Calculated properties

Crystal  System  Functional  Remark  Adsorption energy of the unreacted molecule (negative = exothermic) [eV]
amorphous SiO2 surface bearing 4.1 OH per square nanometre  etch step (*O)2SiF2 + HF(g) → (*O)SiF3 + *OH (HF breaking the Si-O back bond), initial bond lengths at one Si site: Si–F 1.58 and 1.58 Å, Si–O 1.59 and 1.61 Å, cell area 1.45 nm²  r2SCAN+rVV10  not checked against measurements; one patch of a glass that a learned potential made; one site of one small amorphous model; the surface is metastable, as it has a lower form  -0.64